First-principles data

Compound & Symmetry & Case & Functional & Remark & Result \\
\hline
WMo$_{3}$Cu$_{2}$Al$_{10}$ & #65 & neutral Mo-on-Al antisite defect (next to 6 Al, 2 Cu, 2 Mo and 2 W), periodic cell with 32 atoms & DFT (r2SCAN) & - & D(E) averaged from about 0.4 eV below to about 0.4 eV above E$_{F}$ 0.291 states/eV per atom \\
Co$_6$Ir$_6$MoTa$_2$W & Imm2 & - & DFT (r2SCAN) & doubtful: the cells may be in different spin or electronic states, so their differences needn't come from the stated change & ρ$_{calc}$ 16.85 g cm⁻³; mean nearest-neighbor separation 2.562 Å; average distance from W to its 12 nearest neighbors 2.664 Å; average distance from Mo to its 12 nearest neighbors 2.664 Å \\